{"formula": "nickel monoboride (NiB)", "sg": "P42/nmc", "xc": "r2SCAN", "shear modulus μ [GPa]": 117, "E [GPa]": 308}
{"formula": "PdAuO2", "sg": "Pmmm", "xc": "r2SCAN", "shear modulus μ [GPa]": 28, "E [GPa]": 78}
{"formula": "InGaS3", "sg": "Cmc21", "xc": "r2SCAN+rVV10", "shear modulus μ [GPa]": 18, "E [GPa]": 48}
{"formula": "K2BeSiS4", "sg": "C2/c", "xc": "r2SCAN", "shear modulus μ [GPa]": 20, "E [GPa]": 51}